{"compound": "monoclinic Sn₃Ge₂Si₇", "space_group": "Cm", "method": "AM05", "electronic density of states near the Fermi level (within about 0.4 eV) [states/eV per atom]": 0.114}
{"compound": "tetragonal V₅W₄Ru", "space_group": "P4/mmm", "system": "(101) face, 8.9 Å film", "method": "r²SCAN+D3(BJ)-ATM", "surface energy [J m⁻²]": 3.9}
{"compound": "tetragonal Ir₂RhPt₁₂", "space_group": "I4/m", "method": "rSCAN", "calculated electronic band gap [eV]": 0.0}
{"compound": "Cu6ZnO8", "space_group": "Fm-3m", "system": "Al substituting for Zn, 1 in 4", "method": "r²SCAN+rVV10", "remark": "doubtful: it includes the strain energy of another functional's geometry", "substitutional energy [eV]": -3.7}